We ran DFT-r2SCAN on the (010) facet of Nb$_{2}$Hf$_{2}$CN$_{2}$ in Imm2 (4.5 Å film) and found that its electronic density of states near the Fermi level (within about 0.2 eV) is 0.538 states/eV per atom.